HfZrMnIr (F-43m), neutral Hf vacancy, Hf-rich by DFT-r2SCAN (remark: ends as Mn on Hf's site beside a vacancy of Mn) => defect formation energy without geometry optimisation 4.48 eV
tetragonal GaCaN (001) (#129), Ca termination above N by DFT-r2SCAN => Δz of surface Ca (positive away from the slab center) -0.01 Å
2H-barium nickel trioxide (#194), Cl substitutional on O, under the most favorable growth conditions for the defect by r2SCAN with HSE06 band edges (remark: further charges may be stable) => formation energy for EF in the middle of the band gap 1.93 eV
cubic ruthenium diselenide, As substitutional on Se by DFT-HSE06 => charge-state transition level (-/0) referenced to the VBM 0.49 eV, charge-state transition level (-/0) under the CBM 0.77 eV
tetragonal ordered Ba0.5Ca0.5NiSi (#99) by r2SCAN+rVV10 => strain ε of the layer when freed from the bulk -0.2 %, layer-to-layer distance in the crystal 8.56 Å, distance of closest approach between atoms of different layers 4.42 Å
LaV0.75Rh0.25O3 (#14), random solid solution by DFT-HSE06 => calculated energy band gap 2.30 eV
monoclinic hafnium(IV) oxide (#14), N substitutional on O paired with a Ti substitutional on Hf by PBE0 => charge-state transition level (2+/3+) referenced to the VBM 2.09 eV, charge-state transition level (-/2+) referenced to the VBM 2.29 eV, charge-state transition level (2-/-) referenced to the VBM 4.63 eV, charge-state transition level (3-/2-) referenced to the VBM 6.00 eV
orthorhombic GeAsSe (#52), P substitutional on Se by r2SCAN+rVV10 with HSE06 band edges => number of singly occupied orbitals in the +1 charge state 0.00, number of singly occupied orbitals in the 0 charge state 1, number of singly occupied orbitals in the -1 charge state 0.00